Calculated properties

At the scalar-relativistic ωB97M-V level, the Si–Sc pair (neutral atoms, isolated) (lowest electronic state found, relative to the separated-atom limit) (remark: not checked against measurements) shows an interaction energy ΔE<sub>int</sub> at 1 Å of 75.58 eV, an interaction energy ΔE<sub>int</sub> at 1.1 Å of 47.75 eV, an interaction energy ΔE<sub>int</sub> at 1.2 Å of 30.06 eV, an interaction energy ΔE<sub>int</sub> at 1.3 Å of 19.07 eV, an interaction energy ΔE<sub>int</sub> at 1.4 Å of 12.15 eV and an interaction energy ΔE<sub>int</sub> at 1.5 Å of 7.675 eV.